Calculated properties

methylated amorphous SiO₂ with 2.8 Si-CH₃/nm² and 1.4 OH/nm² (model of SiOCH), reaction O-H* + Ru(chd)(CO)3 → O-Ru(CO)3(chd·H)* (Ru(chd)(CO)3 = tricarbonyl(1,3-cyclohexadiene)ruthenium) at a full inhibitor layer of bis(dimethylamino)dimethylsilane (bound by SiMe2(NMe2)2 + H* → SiC4H12N* + C2H7N; 0.7 per nm²), 10 Pa gas pressure, 1.45 nm² cell
functional: transition-state theory on rev-vdW-DF2//r2SCAN+rVV10
remark: not checked against measurements; from a constrained structure, not a true saddle; one patch of a glass that a learned potential made; the final products' energy is unknown; the slab may have a lower form; with estimated vibrations
log10 of the net rate per site in s⁻¹ at 150 °C, ignoring competing reactions: -36.2
log10 of the net rate per site in s⁻¹ at 250 °C, ignoring competing reactions: -29.8
log10 of the net rate per site in s⁻¹ at 350 °C, ignoring competing reactions: -25.4